DFT results

Ge2Pd3PtSi2 (Pm), +0.5% uniaxial strain parallel to [100] by PBEsol -> lattice constant a 5.703 Å, lattice constant b 3.529 Å, c-axis lattice parameter 6.092 Å, mass per unit volume 9.693 g/cc, mean distance to the closest neighbouring atom 2.458 Å, min. Ge–1NN distance 2.481 Å
AlAsIn2P2 (P3m1), at 6 gigapascals by r2SCAN -> lattice constant a 4.014 Å, c-axis lattice parameter 9.888 Å, mass per unit volume 4.735 g/cc, mean distance to the closest neighbouring atom 2.422 Å, min. P–1NN distance 2.310 Å, distance from phosphorus to the furthest atom in its first coordination sphere 2.502 Å